formula & method & remark & formation energy [eV] \\
\hline
3-fold V$_O$ beside the dopant in La-doped polar HfO$_2$ with Δμ(O) = −2 eV & r2SCAN (Freysoldt) & Fermi level 2 eV below the conduction edge & 3.26 \\